Calculated properties

compound, symmetry, case, theory, remark, result
"TaN(100) slab (cubic polymorph), initially bare, with H surface coverage of 15.6 atoms per square nanometre", -, "reaction H(g) → H(surface), A = 0.77 nm² per surface cell", r2SCAN+rVV10, "not checked against measurements; a rebuilt layer, which a real surface needn't reach; r2SCAN+rVV10's magnetism here may be an artefact; the slab may be too thin; the starting surface has a lower form", mean ΔE_rxn from zero up to this coverage -2.78 eV
an As dangling bond (backed by three Ga) with added F near the interface of HfO2 on GaAs(110), -, "1.1 Å into the GaAs from interface 2, the lower (110) face of GaAs against HfO2", HISS, "one site in one model; the site was built around H, so may be tight; a lower structure may be missing; the passivant doesn't stay bonded at the defect; the defect moves or rebonds away from this site; its depth differs with its charge; not checked against measurements", "passivation reaction energy Er (products minus reactants) using F2 molecules as the reference, with the Fermi level halfway between the GaAs band edges -4.51 eV; ΔE_pass for HF → 1/2 H2 passivation (exothermic < 0), EF at midgap of GaAs -1.47 eV"
cubic aluminum antimonide, F-43m, "primary Al recoil, 144-atom simulation box at 0 K, one trajectory at recoil energy 11.9 eV, 4 bonded Sb neighbours, knock-on direction tilted approx. 3° from [110] and 38° from the direction towards one of them, Al atom 4.4 Å forward along the recoil axis and 0.2 Å off it", r2SCAN molecular dynamics, -, ΔE_pot at 406.05 fs (relative to the pristine crystal) 7.80 eV; ΔE_pot at 610.58 fs (relative to the pristine crystal) 7.51 eV; ΔE_pot at 914.6 fs (relative to the pristine crystal) 5.05 eV; ΔE_pot at 1367.49 fs (relative to the pristine crystal) 5.32 eV
a-GaZnO (Ga:Zn = 5:1), -, "O atom (bonded to 3 Ga at 1.89 to 1.97 Å), defect-free, melt-quenched sample 4", LAK on r2SCAN geometries, "such values missed their lab check; a learned potential made the glass; the sign means little, as η is near 1", ¹⁷O C_Q -4.18 MHz
Mo(C6H6)2 adsorbed on the Si-terminated Mo5Si3(110) surface, -, -, detailed balance with unit sticking on r2SCAN+rVV10//rev-vdW-DF2, the same calculation in rev-vdW-DF2 missed its lab check on binding energies, log10 k_des(200 °C) in s⁻¹ 4.3; log10 k_des(300 °C) in s⁻¹ 6.3; log10 k_des(400 °C) in s⁻¹ 7.7
bimolecular gas-phase insertion step GeH2 + RhH(CO)4 → Rh(GeH3)(CO)4, -, -, r2SCAN-D4//ωB97X-D3(BJ), the same calculation in ωB97M-V missed its lab check on transition metals' reaction enthalpies, enthalpy of reaction at 298 K -227.8 kJ mol⁻¹
gallium nitride, -, "N_i–Sc_Ga complex, charge +2, spin 1/2, about Cs symmetry, nucleus: Ga with 4 N at 1.92 to 1.97 Å, 4.68 Å from the atom with the most spin, mean of 2 alike", r2SCAN on HSE06 geometries, the isotropic part lacks core polarization; in a test radical the isotropic part was over 25% off the all-electron value, ⁶⁹Ga isotropic hyperfine coupling 4.28 MHz; ⁶⁹Ga anisotropic hyperfine parameter b (A∥ = a + 2b) 0.91 MHz
a-InZnO (In:Zn = 5:1), -, "O atom (of a hydroxyl; neighbours In at 2.05 Å (which has 4 O), In at 2.18 Å (6 O); H at 0.978 Å; 0.98 Å from the defect) at interstitial H (charge -1; as a hydroxyl; nearest metals In at 2.7 Å, In at 2.7 Å, In at 2.9 Å, In at 3.3 Å and In at 3.3 Å)", LAK on r2SCAN geometries, "such values missed their lab check; a learned potential made the glass; metals trap two of the electrons, and in HSE06 such forms are almost never as stable as charge +1; includes a lasting rearrangement of the glass; the sign means little, as η is near 1", ¹⁷O C_Q -6.98 MHz; η (EFG) 0.92
Σ11 (332)[1-10] symmetric tilt grain boundary in bcc Mo, -, "pulled perpendicular to the grain boundary at fixed cross-section and 0 K, 38-site bicrystal cell, 4.5 Å across at minimum, grains 13 Å thick, energy cutoff of 450 eV", PBEsol, not checked against measurements; usually a few % past an instability, σ_ideal (peak normal tensile stress) 29.7 GPa
"loss of one H atom from adsorbed CH3NH to the surface, forming CH2NH* and H*, on Al-terminated Ni2Al3(10-11)", -, -, rev-vdW-DF2, "this method missed its lab check; the barrier may be too low, as DFT didn't follow the whole path", "intrinsic activation energy of the surface step, from the adsorbed reactant 1.34 eV"
a-InGaZnO4 (cooling rate 3 K/ps), -, "In atom (bonded to 5 O at 2.05 to 2.37 Å), defect-free, melt-quenched sample 6", r2SCAN with semicore states, "such values missed their lab check, which had only other elements; a learned potential made the glass", ¹¹⁵In nuclear quadrupole coupling constant (C_Q) -280 MHz
interstitial fluorine just below the scandium-terminated (010) surface of ScSi, -, "axes c < a < b, the most weakly bound atom of an adsorbed layer of 5.2 F atoms/nm² (3 per cell), with the others left on the surface, most stable site up to 2.15 Å deep", RPBE on rescaled rev-vdW-DF2 geometries, the same calculation in rev-vdW-DF2 missed its lab check on pure metals, E_rel with respect to F_ads 3.08 eV
monoclinic zirconia, P21/c, "F_i–Ti_Zr complex, charge -2, spin 1/2, about C1 symmetry, nucleus: Ti with 7 O at 1.97 to 2.44 Å, part of the defect and with the most spin", r2SCAN on HSE06 geometries, not checked against measurements, e²qQ/h of ⁴⁷Ti 33.2 MHz
silicon, -, "Pt_Si–B_Si complex, net spin moment: 0 μB for charge +1, 1 μB for charge 0", DD-r2SCAN, such values missed their lab check, "PL FWHM (0 K, electron capture, initial charge +1) 0.10 eV; spectral width of the emission at T = 0 K (h⁺ capture, initial q = 0) 0.08 eV"
antipolar Pbca-HfO2 with 6.25% of the host cations replaced by magnesium and 6.25% by tungsten, -, "σ = 0, single SQS configuration, Hf28Mg2W2O64", r2SCAN+rVV10, -, unit-cell volume per cation site 32.54 Å^3
gaseous WCp(CO)(NO), -, name: carbonyl(cyclopentadienyl)(nitrosyl)tungsten, binary-encounter-Bethe (BEB) theory on G0W0 levels//ωB97X-D3(BJ), not checked against measurements; a ground state's spin is unsure, electron-impact TICS at 8 eV 0.259 Å²; electron-impact TICS at 10 eV 1.45 Å²; electron-impact TICS at 12 eV 3.01 Å²; electron-impact TICS at 15 eV 5.35 Å²; electron-impact TICS at 20 eV 10.3 Å²; electron-impact TICS at 30 eV 17.5 Å²